Calculated properties

KAgAc2Se4 in R-3m; r2SCAN; formation energy: -1.78 eV per atom
LiAlF₄ in Cmcm; r2SCAN; formation energy: -3.60 eV per atom
antiperovskite Fe₃PtN; r2SCAN; formation energy: -0.22 eV per atom
W₂MoReB₄ in Pmm2; r2SCAN; formation energy: -0.34 eV per atom
CsFeS₂ in I4̄2d; PBE; formation energy: -0.80 eV per atom
ZnHfN₂ in P3m1; r2SCAN+rVV10; formation energy: -1.23 eV per atom
CeNb₃O₉ in Pmmm; r2SCAN; formation energy: -3.10 eV per atom
Ca₂Eu₂Sb₂O in I4/mmm; r2SCAN+rVV10; formation energy: -1.90 eV per atom
Na₂BaSnS₄ in Fddd; PBE; formation energy: -1.19 eV per atom
β-Fe₂O(PO₄); HSE06; formation energy: -2.05 eV per atom
HfOTe in P4/nmm; PBE; formation energy: -2.08 eV per atom
MnNiAs in P63mc; r2SCAN; formation energy: -0.35 eV per atom
InCl in Pnma; r2SCAN+rVV10; formation energy: -0.99 eV per atom; vs measured: InCl (P213): formation enthalpy = -44.5 kcal/mol (298 K)
Rb₂LiGaF₆ in Fm3̄m; r2SCAN; formation energy: -3.09 eV per atom
SrZnOSe in P6₃mc; r2SCAN+rVV10; formation energy: -2.02 eV per atom
RhTe3 in Pnnm; r2SCAN+rVV10; formation energy: -0.37 eV per atom
Cs₃AuO₂ in Ibam; r2SCAN; formation energy: -1.03 eV per atom
TlSbSe₂ in P1̄; r2SCAN+rVV10; formation energy: -0.38 eV per atom
Na₂BeO₂ in Ibam; HSE06; formation energy: -1.94 eV per atom
ZrSiTe in P4/nmm; r2SCAN; formation energy: -0.90 eV per atom
monoclinic Cr5Te8 in C2/m; PBE; formation energy: -0.20 eV per atom
UTi₂ in R3m; r2SCAN+D4; formation energy: 0.12 eV per atom
LuAsO₃ in R3̄; r2SCAN+rVV10; formation energy: -2.53 eV per atom
K₂NaWF₆ in Fm3̄m; r2SCAN; formation energy: -2.77 eV per atom
CoFe₅O₈ in Pmna; r2SCAN+U; formation energy: -1.63 eV per atom
ZnS₂O₇ in P2₁/c; r2SCAN; formation energy: -1.42 eV per atom
Y₂CI₂ in R3̄m; r2SCAN+rVV10; formation energy: -1.21 eV per atom
P2H4S in Cmcm; r2SCAN+D4; formation energy: -0.06 eV per atom
Cs₂NaPbF₆ in Fm3̄m; r2SCAN+U; formation energy: -2.74 eV per atom
Cs₂PbSe₂ in C2/c; PBE; formation energy: -0.91 eV per atom
TaVGeC in P3̄m1; r2SCAN; formation energy: -0.51 eV per atom
TlCoCl₃ in Pm3̄m; r2SCAN+U+rVV10; formation energy: -1.09 eV per atom